Simulation summary

When InLuO3 [R-3] is calculated with HSE06, the calculated min. direct gap is 4.63 eV.
We ran DD-r2SCANH with spin-orbit coupling on GaGeVO6 [C2] and found that its difference between the lowest direct and fundamental band gaps (E_dir − E_g) in DD-r2SCANH is 0.04 eV.
We ran r²SCAN on AgNaBr2 [P4/mmm] (remark: without LO-TO splitting) and found that its highest Γ-point phonon frequency is 167 cm⁻¹.
We ran r2SCAN+rVV10 on Hf2Ge2Te5Se [Cm] and found that its crystallographic density D_x is 6.81 g/cc, its energy relative to competing phases is 28 meV atom⁻¹ and its energy of cohesion is 4.34 eV atom⁻¹.
When Al4CO3S [Cmc2_1] is calculated with PBEsol, Reuss's bound at 300 K, the B_R (300 K, PBEsol) is 121.7 GPa.
We ran optB86b-vdW on Ti2BiNCl2 [P2/m] and found that its atomic volume is 20.0 Å³/atom.
We ran r2SCAN+rVV10 on Tl2Ge2Se5 [C2/c] and found that its net spin moment is 0.00 μB per atom.
We ran r²SCAN on SnMgAc2O6 [P2_1/c] and found that its rigidity modulus is 78 GPa and its Young's modulus E is 197 GPa.
We ran an independent-particle absorption spectrum (r2SCAN+rVV10, shifted to HSE06's gap) on Cs2PtCl4F [P4/mmm] and found that its birefringence at a wavelength of 589 nm is 0.068, its refractive index n (λ = 589 nm) is 1.88 and its calculated optical absorption edge minus bandgap is 0.88 eV.
We ran r2SCAN+rVV10 on AlSc2N [P6_3/mmc] and found that its crystallographic density D_x is 3.39 g/cc, its energy relative to competing phases is 121 meV atom⁻¹, its energy of cohesion is 5.52 eV atom⁻¹ and its density of states at the Fermi level is 0.54 per eV per atom.
When Heusler InPd2Y is calculated with r²SCAN, the ρ(300 K) is 22.1 μΩ-cm.
We ran r2SCAN+rVV10 on CuHfGeAs [P4/nmm] and found that its net spin moment is 0.00 μB per atom.
When Cs2PoSeS [C2/m] is calculated with HSE06, the calculated VBM–CBM gap is 1.14 eV.
We ran r2SCAN+D4 on BiAgSCl2 [Cmcm] and found that its maximum phonon frequency ω_max at the Gamma point (no NAC) is 317 cm⁻¹, its Raman shift of the most intense peak is 286 cm⁻¹ and its strongest-peak-to-total Raman area ratio A_peak/A_total is 47 %.
We ran r2SCAN+D4 on Hg2SbF6 [C2/m] and found that its crystallographic density D_x is 6.63 g/cc, its energy relative to competing phases is -6 meV atom⁻¹ and its density of states at the Fermi level is 0.00 per eV per atom.
We ran r2SCAN+rVV10 on AuLiPo [P6_3/mmc] and found that its net spin moment is 0.00 μB per atom.